Simulation summary

- cubic W4GaTe4Se4 (space group F-43m, No. 216): MS1 formation enthalpy -0.26 eV atom⁻¹
- rhombohedral Ca-Cd-Sn compound Ca4CdSn2 (space group R-3m, No. 166), under 4 GPa pressure: r2SCAN electronic DOS in a window of about ±0.2 eV centered on the Fermi energy 0.207 states/eV per atom
- cubic Nb-Fe-Rh compound Nb6FeRh (space group Pm-3, No. 200): PET-OMat-S (machine-learned potential) V/N 17.0 Å3/atom
- tetragonal beryllium telluride (BeTe) (space group P42/mnm, No. 136): HSE06 theoretical minimum direct band gap 2.954 eV; vs observed: BeTe (zinc blende, F-43m): smallest direct gap = 4.1 eV (300 K, optical reflection)
- tetragonal Pd-Ni-Ag compound Pd9NiAg2 (space group P4/mmm, No. 123), (001) biaxial strain, ε = -1%: MACE-MPA-0 (machine-learned potential) energy difference ΔE with respect to the unstrained lattice 1.190 meV atom⁻¹, half-trace of the in-plane stress tensor (compression negative) -1.270 GPa
- bulk Janus 2H-MoSSe: SCAN (remark: doubtful: it includes the strain energy of another functional's geometry) formation enthalpy -0.55 eV atom⁻¹
- tetragonal V-Ni compound V7Ni (space group I4/mmm, No. 139): HSE06 electronic DOS in a window of about ±0.2 eV centered on the Fermi energy 0.594 states/eV per atom
- rhombohedral copper chromium bromide (Cu2CrBr6) (space group R3, No. 146): HSE06 highest spin moment of any atom 3.065 μB